Simulation summary

1. CO2 adsorbed on Ru(0001), with a full layer of H in fcc hollows, coverage 0.99 per nm², intact: r2SCAN+rVV10 Bader net charge on the adsorbed molecule or its fragments -0.02 e, work function change upon adsorption -0.04 eV
2. EtOH adsorbed on chlorinated monoclinic HfO2(-111), with 2.3 terminal Cl and 6.9 bridging Cl per nm², coverage 0.76 per nm², intact: r2SCAN+rVV10 Bader net charge on the adsorbed molecule or its fragments 0.04 e, shift in the local vacuum level above the surface upon adsorption -0.63 eV